{"compound": "Zr4ON3", "space_group": "#166", "method": "DFT-r2SCAN", "computed band gap [eV]": 0.00}
{"compound": "Ru11HClO47", "space_group": "#1", "method": "rev-vdW-DF2", "computed band gap [eV]": 1.67}
{"compound": "ordered BeTe0.5Se0.5", "space_group": "#33", "method": "DFT-HSE06", "computed band gap [eV]": 3.44}
{"compound": "Ag4Mg3TeO8", "space_group": "#166", "method": "DFT-HSE06", "computed band gap [eV]": 1.69}
{"compound": "Dy2MgHfO6", "space_group": "P21/c", "method": "DD-RSH-CAM", "remark": "4f levels left out", "computed band gap [eV]": 7.83}
{"compound": "BaPbMgTeO6", "space_group": "F-43m", "method": "DD-r²SCANH with spin-orbit coupling", "computed band gap [eV]": 5.15}
{"compound": "Sr2BiNiO6", "space_group": "P21/c", "method": "DFT-HSE06", "computed band gap [eV]": 0.18}
{"compound": "Cu3Ge5P6", "space_group": "#217", "method": "DFT-HSE06", "computed band gap [eV]": 1.12}